Simulation summary

ordered CdS0.5Se0.5 (P-4m2) by AM05 => computed largest eigenvalue gap in the neighborhood of the Fermi level 0.828 eV, computed ε(lowest unoccupied) − ε(highest occupied) 0.828 eV
TiO2 (I4/mmm) by LDA => a-axis lattice constant 8.587 angstrom, lattice parameter c 3.746 angstrom
ordered AlP0.5As0.5 (11-20) (P3m1), 7.9 Å thick layer by PBEsol => valence band maximum below the vacuum level 5.69 eV
BN (P-6m2), point defect Sn_B (site 1 of 2), 1 out of 18 by rev-vdW-DF2 => a-axis lattice constant 2.528 angstrom, lattice parameter c 7.548 angstrom, ⟨d_NN⟩ (dopant site, 3-fold coordination) 2.018 angstrom, volumetric strain based on volume per atom 18.11 %
ordered Ta0.5Nb0.5WS4, neutral point defect Ta_W in a sheet, 36-atom supercell by r²SCAN => work function 6.04 eV
TiSTe (P3m1) by PBE+D3(BJ) => enthalpy of formation -1.08 eV per atom
Ru3Co4 (C2/m), (100) surface, 4.1 Å film by PBE => computed energy gap 0.00 eV
TaSiC2 (R3m), (11-20) surface, 6.4 Å film by r²SCAN => valence band maximum below the vacuum level 4.36 eV
ordered Hf0.8Ti0.2S2 (C2/m) by PBE+D3(BJ) => enthalpy of formation -1.63 eV per atom
TaNb5N6 (Pmm2), point defect F_N (site 4 of 4), 1 out of 12 by PBEsol (remark: doubtful) => substitution energy 2.29 eV
Ag3VO4 (P-1) by r²SCAN => a-axis lattice constant 4.986 angstrom, b-axis lattice constant 5.618 angstrom, lattice parameter c 9.561 angstrom
wurtzite ZnO (P63mc), N substituting for O, 12.5% N by PBEsol => a-axis lattice constant 3.225 angstrom, lattice parameter c 5.254 angstrom, ⟨d_NN⟩ (dopant site, 4-fold coordination) 1.930 angstrom, volumetric strain based on volume per atom -0.278 %
Ba2AlTaO6 (Fm-3m), neutral point defect V_Ta, vs. pure elements, 40 atoms/cell by PBEsol => formation energy 17.25 eV
ZrGe3O8 (Immm), Hf substituting for Ge (site 2 of 2), 1 in 6 by PBEsol => computed largest eigenvalue gap in the neighborhood of the Fermi level 1.717 eV, computed ε(lowest unoccupied) − ε(highest occupied) 1.717 eV
Pb6SeS2Te3 (Cm) by r²SCAN => hole eff. mass (directional harmonic avg.) 0.180 m_0, mixing enthalpy with respect to Cm Pb2SeTe and Cm Pb2STe 3.968 meV/atom
CuAu-type NiPt (110), 11.5 Å thick layer by PBE => net magnetic moment μ 0.58 μB per atom